{"formula": "Al-adsorbed bcc W(100), 1 Al atom per simulation cell", "case": "periodic surface cell of 161 Å²", "xc": "r2SCAN meta-GGA", "remark": "the bare face reconstructs in this cell", "mean interatomic distance of bonded W–Al pairs linking added atoms and substrate [angstrom]": 2.71}